Calculated properties

Crystal & System & Functional & Remark & N 1s binding energy (referenced to the vacuum level of the adsorbate-free surface, calibrated to one measured line) [eV] & ΔBE(N 1s) vs. the substrate peak [eV] \\
\hline
β-Si$_3$N$_4$(0001) surface with 6.0 NH$_2$ and 6.0 NH groups per nm² & surface N atom (bonded to 2 H and Si, and to Hf of the adsorbate; donating an H bond to N; 0.1 Å above the adsorbate-free surface's top heavy atom; one of 2 alike) beside the adsorbed product of the step N-HfCl(NH2)2* + NH3 → N-Hf(NH2)3* + HCl (earlier: HfCl4 binds at N-H and loses Cl as HCl, then NH3 replaces the grafted group's Cl with NH2, releasing HCl (twice)), coverage 0.67 × 10¹⁴ cm⁻² & HSE06 ΔSCF on r2SCAN+rVV10 geometries & its lab check passed, but had no case like this; the product may have lower forms & 402.47 & 2.03 \\